Crystal, System, Method, Remark, Signed distance from the film's outermost cation plane to its outermost oxygen atom (outward positive) [Å]
shorted MIM capacitor with a wurtzite Al0.67Sc0.33N(0001) dielectric and Al(111) electrodes, "8 cation planes thick, ordered alloy with zigzag chains of the rarer cation, fcc Al strained to fit the film, abrupt single-domain model, with 1/3 O added for each outermost cation at its top interface, polarized toward the top interface, at the interface that the polarization points toward", r²SCAN+rVV10, not checked against measurements; an electrode reconstructed, 1.83